Calculated properties

crystal  system  theory  remark  result
non-crystalline HfF₄  ligand transfer F* + Zn(CH3)2 → CH3* + ZnF(CH3), which hands CH3 to a top Hf atom (originally bonded to 6 F), 1.39 nm² cell  rev-vdW-DF2//r2SCAN+rVV10  r2SCAN+rVV10 missed its lab check on barriers; one site of one small amorphous model  activation barrier (from the start of the path) 0.10 eV; transition-state energy (relative to the separated reactants) -0.24 eV; reverse barrier (from the adsorbed state) 0.11 eV; overall barrier (largest rise from any state to a later one, desorption included) 1.48 eV
α-cristobalite SiO2(101) with 4.9 NH2 per nm²  etch step (*O)2SiF2 + HF(g) + NH3(g) → (*O)SiF3 + *OH + NH3(g) (HF breaking the Si-O back bond, with NH3 as the proton's relay; once the site has reacted with 1 HF), 1.63 nm² cell  r2SCAN+rVV10  this method missed its lab check on barriers; the products lie above the transition state; the saddle covers only part of the step; the surface is metastable, as it has a lower form  activation barrier (from the adsorbed state) 0.44 eV; transition-state energy (relative to the separated reactants) -0.86 eV
hydroxylated α-Al2O3(0001), with 15.3 bridging OH per nm²  reaction O-H* + GeF4 → O-GeF3* + HF (first ligand exchange), 1.37 nm² cell  RPBE//r2SCAN+rVV10  r2SCAN+rVV10 missed its lab check on barriers  activation barrier (largest rise from a minimum to a saddle) 0.33 eV; transition-state energy (relative to the separated reactants) 0.11 eV; reverse barrier (from an intermediate) 0.24 eV
non-crystalline HfSiO₄  reaction Si-O + CH3OH → Si-OCH3 + H-O of one molecule with one Si-O bond, at one 1.66 Å bond picked as typical, with the attacked Si bonded to 4 O, and the leaving O to 1 Si and 2 Hf at angles of 100° and 101° to the bond  r2SCAN+rVV10  barely checked against measurements; a learned potential made the glass; other bonds change too; probably about 0.2 eV too low, to judge by coupled cluster on molecules; the search is unsure in glasses with a metal; the highest of 2 saddles; includes the molecule's move from another atom, where it may react more easily; a higher saddle may lie on the way  activation barrier (from the molecule's lowest state beside the bond) 2.11 eV
Si(111) with one F bonded to every outermost Si atom  etch step (*Si)SiF3 + Cl(g) → *Si• + SiClF3(g) (Cl• breaking the last Si-Si back bond; once the site has reacted with 2 F2), 1.15 nm² cell  RPBE//r2SCAN+rVV10  r2SCAN+rVV10 missed its lab check on barriers; an adsorbed atom starts beneath the surface; semilocal DFT tends to lower or remove radicals' barriers  activation barrier (from the adsorbed state) 0.20 eV
otherwise bare InP(111)A-(2 × 2) surface  reaction Cl* + H* → HCl(g) (recombinative desorption) at two bonded surface atoms (In-Cl and P-H), 1.80 nm² cell  HSE06-D3(BJ)//r2SCAN+rVV10  r2SCAN+rVV10 missed its lab check on barriers  activation barrier 1.26 eV; reverse barrier (from the adsorbed products) 0.18 eV; overall barrier (largest rise from any state to a later one, desorption included) 1.48 eV
(0001)-oriented β-Si₃N₄ covered by OH and NH species at respective areal densities of 6.0 and 6.0 per nm²  etch step (*N)2(*NH)SiF + HCl(g) → (*N)2SiClF···*NH2 (HCl adding across the Si-N back bond (to *NH)), 1.50 nm² cell  r2SCAN+rVV10  this method missed its lab check on barriers; the surface is metastable, as it has a lower form  activation barrier (from the adsorbed state) 1.17 eV
fluorinated bixbyite In2O3(111), with 10.1 F per nm²  etch step *InF3 + HF(g) → *InF3-F + H (on 1 O) (HF splitting its H-F bond), at a site with one In that starts bonded to O at 2.09, O at 2.17, O at 2.29, F at 2.11, F at 2.16 and F at 2.24 Å, 1.78 nm² cell  r2SCAN+rVV10  not checked against measurements; a barrierless path may exist; a higher saddle may lie on the way; a lower path may exist; a surface atom is also pulled from its site; the surface has many forms, and lower ones may exist  activation barrier (from the adsorbed state) 1.30 eV; transition-state energy (relative to the separated reactants) 0.31 eV; reverse barrier 0.63 eV
amorphous InGaZnO₄ with a surface OH density of 6.9 nm⁻²  reaction O-H* + SiH2I2 → O-SiH2I* + HI (first ligand exchange), 1.16 nm² cell  rev-vdW-DF2//r2SCAN+rVV10  r2SCAN+rVV10 missed its lab check on barriers; a higher saddle may lie on the way; one patch of a glass that a learned potential made; the saddle covers only part of the step  activation barrier (from an intermediate) 0.64 eV; transition-state energy (relative to the separated reactants) -0.40 eV; reverse barrier (from an intermediate) 1.35 eV; overall barrier (largest rise from any state to a later one, desorption included) 1.06 eV
otherwise clean pseudomorphic Si₀.₅Ge₀.₅(001)-2×1 on Si (−2.0% in-plane strain)  reaction SbH* → Sb* + H* (decomposition of an adsorbed fragment; the group's H moves to a surface Ge atom that is bonded to its site) bridging neighbouring atoms of two dimers in one row (Si and Si), 2.36 nm² cell  r2SCAN+rVV10  this method missed its lab check on barriers; one random arrangement of the alloy; the reference surface relaxed to a lower form  activation barrier 0.60 eV; reverse barrier 0.73 eV
bare (1̄11) surface of monoclinic ZrO₂  ligand transfer O* + BF3 → O-BF2* + F*, which hands F to a top Zr atom (originally bonded to 6 O), 1.33 nm² cell  RPBE//r2SCAN+rVV10  not checked against measurements; a higher saddle may lie on the way; the ligand ends on another atom; the saddle covers only a later part of the step  activation barrier (from the adsorbed state) 0.11 eV; transition-state energy (relative to the separated reactants) -1.07 eV
otherwise clean GaAs(110) surface  reaction CH3* + H* → CH4(g) (recombinative desorption) at two bonded surface atoms (Ga-CH3 and Bi-H), 1.35 nm² cell  RPBE//r2SCAN+rVV10  r2SCAN+rVV10 missed its lab check on barriers  activation barrier 0.82 eV; reverse barrier (from the adsorbed products) 2.01 eV
hydroxylated β-Ga₂O₃(010) with 5.8 terminal and 5.8 bridging OH/nm²  reaction OH* + H2S → SH* + H2O (surface group's replacement), 1.37 nm² cell  RPBE//r2SCAN+rVV10  not checked against measurements; the barrier may be largely the molecule's release from another site  activation barrier (from the adsorbed state) 0.35 eV; transition-state energy (relative to the separated reactants) 0.47 eV; reverse barrier (from the adsorbed products) 0.35 eV; overall barrier (largest rise from any state to a later one, desorption included) 0.47 eV
bare Ge(100), with buckled dimers (p(2×2))  reaction AlMe3 → AlMe2* + Me* (dissociative adsorption), 1.28 nm² cell  r2SCAN+rVV10  this method missed its lab check on barriers; no saddle was found; the barrier from the intact adsorbed state is unknown  activation barrier (from the start of the path) 0.00 eV
a-Si₂N₂O slab carrying 1.7 NH₂, 3.4 OH and 3.4 NH per nm² of surface  etch step (*N)(*O)2Si(NH2) + HF(g) + NH3(g) → (*N)(*O)2SiF + NH3(g) + NH3(g) (HF replacing NH2, with NH3 as the proton's relay), at the Si that starts bonded to O at 1.63, O at 1.64, N at 1.71 and N at 1.72 Å, whose 1.71 Å bond breaks, 1.18 nm² cell  HSE06-D3(BJ)//r2SCAN+rVV10  r2SCAN+rVV10 missed its lab check on barriers; a higher saddle may lie on the way; a proton is already shared or passed in the adsorbed state; its edge-sharing tetrahedra may be unusually reactive; one patch of a glass that a learned potential made; one site of one small amorphous model; other bonds change too; the saddle covers only a later part of the step; the saddle may be that of another motion; the surface is metastable, as it has a lower form  activation barrier (from the adsorbed state) 0.47 eV
monoclinic HfO₂(1̄11) with hydroxyl coverages of 2.3 OH/nm² (terminal) and 2.3 OH/nm² (bridging)  reaction O-H* + Mn(EtCp)2 → O-Mn(EtCp)* + EtCpH (first ligand exchange), 1.31 nm² cell  r2SCAN+rVV10  this method missed its lab check on barriers; a lower path may exist; crowded by its periodic images  activation barrier (from the adsorbed state) 0.58 eV; reverse barrier (from the adsorbed products) 0.53 eV